DFT results

[r2SCAN+U+rVV10] VF4 in Pmna: bulk modulus = 30 GPa
[r2SCAN] rhombohedral Au₂Zr₂N in #166: bulk modulus = 155 GPa
[r2SCAN+U] Al3VO6 in C2: bulk modulus = 246 GPa
[r2SCAN+rVV10] PbBr2 in P-3m1: bulk modulus = 16 GPa
[r2SCAN+U] triclinic TiMn₈Si₁₅O₄₀ in #2: bulk modulus = 140 GPa
[r2SCAN+rVV10] orthorhombic Al₂HgCu₂Te₅ in #21: bulk modulus = 55 GPa
[r2SCAN+U] tetragonal BeCuO₂ in #131: bulk modulus = 194 GPa
[r2SCAN] monoclinic Nb₄Ta₂CuBa₄CsO₂₀ in #6: bulk modulus = 73 GPa
[r2SCAN] monoclinic In₂Ir₃FeSrGe₄ in #8: bulk modulus = 121 GPa
[r2SCAN] rhombohedral HfMgSe₃ in #148: bulk modulus = 66 GPa
[r2SCAN] cubic In₂IrLi in #225: bulk modulus = 118 GPa
[r2SCAN+rVV10] tetragonal BiBa₂O in #140: bulk modulus = 32 GPa